DFT results

We ran harmonic transition-state theory on rev-vdW-DF2 on the reaction Co(Me-amd)* + O* → Co(CH3NC(CH3)NCH2)* + OH* on Co(0001) (Me-amd: N,N'-dimethylacetamidinate) (remark: this method missed its lab check on barriers) and found that its log10(kf/s⁻¹) at 200 °C, per site at unit coverages is 0.5, its log10(kf/s⁻¹) at 300 °C, per site at unit coverages is 2.6, its log10(kf/s⁻¹) at 400 °C, per site at unit coverages is 4.1 and its log10 kb (s⁻¹ per site, unit coverages) at 300 °C is 0.7.
When the reaction PH3(g) → PH2* + H* (dissociative adsorption; PH2 goes to the Ga rest atom and H to the Ga adatom) at an adatom and the nearest rest atom (bare Ga and bare Ga) on bare GaN(0001)-2×2 surface with Ga adatoms (1.05 nm² surface cell) is calculated with r²SCAN+rVV10, the transition-state interatomic distance of the P–Ga bond made in the reaction is 2.36 Å, the transition-state interatomic distance of the H–Ga bond made in the reaction is 2.07 Å, the TS bond length of the P–H bond that is cleaved is 1.72 Å and the lower-bound estimate of the transition structure's imaginary frequency is 873 cm-1.
When a single Ag adatom on bare β-Mo2N(001) is calculated with rev-vdW-DF2 (remark: the same calculation in r2SCAN+rVV10 missed its lab check on metal adatoms), the ΔE_ads from the free atom (negative = exothermic) is -2.705 eV.
When a Ga atom (bonded to 4 O at 1.78 to 1.96 Å) in amorphous In-Ga-Zn oxide (In:Ga:Zn = 3:1:1) (defect-free, quenched sample 3) is calculated with HSE06 on r²SCAN geometries (remark: such values missed their lab check; a learned potential made the glass), the ⁷¹Ga QCC (C_Q) is 24.9 MHz.
We ran DFT (PBEsol) on the (302)[010] symmetric tilt grain boundary in rutile SnO2 (remark: not checked against measurements; a lower structure may exist) and found that its ideal work of separation is 1.55 J m⁻².
When the HCl + InCl₂(NH₂)(H₂O) reaction yielding NH₃ + InCl₃(H₂O) in water (undissociated solutes at 1 mol L⁻¹ in pure water, no explicit solvent molecules) is calculated with ωB97M-V/C-PCM//B3LYP-D4 (remark: checked against only a few measurements), the G(products) − G(reactants) at 25 °C is -32.3 kJ/mol.
We ran RPBE ΔSCF on r²SCAN+rVV10 geometries on a Ti atom (bonded to 4 O) of gaseous tetraisopropoxotitanium (Ti(OiPr)4) (one molecule in free space) (remark: less sure for a transition metal in a compound) and found that its Ti 2p3/2 binding energy shift relative to Ti bonded to 4 Cl in gas-phase TiCl₄ is -2.60 eV.
When the reaction Si-F + H2O → Si-OH + HF of one molecule with one Si-F bond in FSG dielectric (SiOF) with [F] = 7 at.% (Si₃₆F₈O₆₈) (one site selected for low TS energy, d(Si–F) = 1.59 Å, attacked Si with 1 F and 3 O neighbors, leaving F with 1 Si) is calculated with transition-state theory on r²SCAN+rVV10 (remark: not checked against measurements; the glass is a bond-switching model; no tunnelling or back reaction), the log10(A/s⁻¹) at 25 °C (ZPE term included in A) is 12.7, the intrinsic rate constant at 400 °C with the molecule in place at the bond (log10 of the value in s⁻¹) is 3.6, the log₁₀ of the pseudo-first-order rate constant per bond in s⁻¹, in equilibrium with gas at 1 bar and 400 °C is -0.3, the log10(A/s⁻¹) at 400 °C (ZPE term included in A) is 11.9, the intrinsic rate constant at 900 °C with the molecule in place at the bond (log10 of the value in s⁻¹) is 6.8 and the log₁₀ of the pseudo-first-order rate constant per bond in s⁻¹, in equilibrium with gas at 1 bar and 900 °C is 1.9.